Computed values

r²SCAN gives tetragonal CaPtAuAl<sub>2</sub> (space group #107) a calculated band gap of 0.0 eV. HSE predicts that PbIBr (space group Pnma) has a calculated band gap of 3.3 eV. r²SCAN gives rhombohedral Sc<sub>2</sub>MgC (space group #166) a calculated band gap of 0.0 eV. HSE predicts that triclinic Sr<sub>12</sub>Fe<sub>8</sub>O<sub>27</sub> (space group #2) has a calculated band gap of 0.0 eV. HSE gives tetragonal SmVO<sub>4</sub> (space group #141) (remark: 4f levels left out) a calculated band gap of 4.5 eV. HSE gives KLiTlF5 (space group C2/c) a calculated band gap of 5.2 eV. HSE gives Cs2F6GdTl (space group Fm-3m, No. 225) a calculated band gap of 5.9 eV. HSE gives As2SeS2 (space group R-3m) a calculated band gap of 1.2 eV. When As2SeS2 (amorphous) is measured, the optical gap is 2.1 eV. r2SCAN+rVV10 gives RbFePuS3 (space group P21/m) a calculated band gap of 0.0 eV. HSE gives rhombohedral Cu<sub>3</sub>VTe<sub>3</sub>Se (space group #160) a calculated band gap of 1.1 eV. r²SCAN gives tetragonal ScHfTi<sub>2</sub>As<sub>2</sub> (space group #107) a calculated band gap of 0.0 eV. HSE predicts that Ag2HgSeCl2 (space group Cmc21) has a calculated band gap of 2.2 eV. HSE predicts that monoclinic MnFeNb<sub>4</sub>O<sub>12</sub> (space group #4) has a calculated band gap of 2.6 eV. HSE predicts that FeNi6Pd (space group P-6m2) has a calculated band gap of 0.0 eV. r²SCAN gives orthorhombic HfNbGa<sub>2</sub> (space group #38) a calculated band gap of 0.0 eV. r2SCAN+rVV10 gives monoclinic MnTa<sub>2</sub>Se<sub>2</sub>S<sub>4</sub> (space group #9) a calculated band gap of 0.0 eV.